DFT results

[HSE06 hybrid DFT] B19 VPt (Pmma), -1.6% uniaxial strain along [010]: lowest optical phonon at the zone centre (negative if imaginary) = 31.82 cm⁻¹
[GFN1-xTB (tight binding)] Al4NP3 (Amm2, no. 38), +0.75% biaxial strain in the (001) plane: energy relative to the unstrained cell = 0.680 meV/atom, mean in-plane stress, positive in tension = 0.745 GPa